Simulation summary

formula  space group  system  experiment  functional  electron affinity χ [eV]
Bi1 F6 Na1(001) slab  Fm-3m  8.6 Å film  -  PBEsol  6.96
rock-salt SrO(001) slab  -  15.4 Å film  SrO (Fm-3m): electron affinity = 1 eV  HSE06@PBE  1.00
Ag1 As1 Sr1(11-20) slab  P6_3/mmc  8.9 Å film  -  revPBE+D3(BJ)  3.16
Cl6 Cs2 In1 Na1(110) slab  Fm-3m  14.8 Å film  -  PBEsol  3.93
B1 C2 P1  -  (110)-oriented film, about 11 Å thick ({112} on the underlying tetragonal axes)  -  PBEsol+D3  4.69
TiSn2S6  C2/m  sheet, 2 layers  -  PBE+D3(BJ)  5.87
Cu3 In1 O2(0001) slab  R-3m  13.1 Å film  -  PBE  3.92
HgZnSe2  P3m1  (11-20) surface, 8.3 Å film  -  HSE06  4.07
beta-PbO  Pbcm  sheet, 1 layer  -  HSE03  1.82
rock-salt PbS(001) slab  -  8.9 Å film  PbS (Fm-3m): electron affinity = 4.6 eV (300 K)  WC  3.46
Cd1 P2 Si1(11-20) slab  R3m  3.9 Å film  -  revPBE  4.11
Hf1 Se2  P6_3/mmc  freestanding sheet, 1 layer  -  PBE+D3(BJ)  5.47